Simulation summary

high-temperature barium metasilicate(001) surface, 12.4 Å film by HSE06 -> calculated direct gap E$_g$,dir 5.351 eV
Co1 Zn1 Zr1 in P-62m by MACE-MPA-0 (machine-learned potential) -> Voigt–Reuss–Hill shear modulus 43.29 GPa, aggregate Young's modulus Y (VRH) 116.8 GPa, elastic stiffness c11 173.7 GPa, elastic stiffness c12 96.87 GPa, elastic stiffness c13 113.6 GPa, elastic stiffness c33 167.9 GPa
MnCo3Ga4 in P4/mmm, (110) surface, 9.9 Å film by PBEsol -> N(E) within ~0.2 eV of E$_F$ 0.744 states/eV per atom, spin polarization near the Fermi level -8.20 %, largest local spin magnetic moment μ$_{spin}$ 3.119 μB
Ti3AgTe6 in R-3, (11-20) surface, 6.6 Å film by PBEsol -> average nearest-neighbor distance ⟨d$_{NN}$⟩ 2.675 Å, slab thickness between the outermost nuclei 5.813 Å, shortest interatomic distance 2.619 Å
Fe1 Mn4 Ni4 Pt1 in P4/m by PET-OMat-S (machine-learned potential) -> ΔE$_f$ -0.09 eV atom⁻¹
Pt2 Rh1 Ti3(101) surface in P4/mmm, 10.9 Å film by HSE06 -> calculated E$_{gap}$ 0.00 eV
skippenite (Bi$_2$Se$_2$Te), Cd-for-Bi substitution, 1 in 14 by rVV10 -> energy of substitution 0.38 eV
Ca1 P4 Ru6 in P-6m2, neutral Ru vacancy defect (4-fold site), 33-atom cell by HSE12 -> N(E) within ~0.4 eV of E$_F$ 0.300 states/eV per atom
MnCoGe in P-62m, (10-10) surface, 10.5 Å film by PBEsol -> N(E) within ~0.2 eV of E$_F$ 0.668 states/eV per atom, spin polarization near the Fermi level -28.15 %, largest local spin magnetic moment μ$_{spin}$ 3.422 μB
S1 Te4 Zn5(100) surface in Imm2, 4.2 Å film by HSE06 -> calculated E$_{gap}$ 3.38 eV
scheelite hafnium germanate, Mn-for-Ge substitution, 1 in 4 by r2SCAN+rVV10 (remark: doubtful: it includes the strain energy of another functional's geometry) -> energy of substitution 0.62 eV
Ca2NCl in P63/mmc, neutral N vacancy, 32-atom cell, from the pure elements by r2SCAN+D4 -> ΔE$_f$ 4.61 eV
Ga3 Ta5(101) surface in I4/mcm, 11.3 Å film by r2SCAN+SOC -> N(E) within ~0.2 eV of E$_F$ 0.766 states/eV per atom
B-Ta2O5 in C2/c, (001) surface, 8.0 Å film by WC -> ionization potential (IP) 8.34 eV
Al1 Bi1 Te3(010) surface in P2$_1$/m, 12.4 Å film by HSE06 -> E$_{vac}$ − E$_{CBM}$ 3.92 eV
Ca1 Mg5 Zn2 in Immm by HSE06 -> calculated E$_{gap}$ 0.00 eV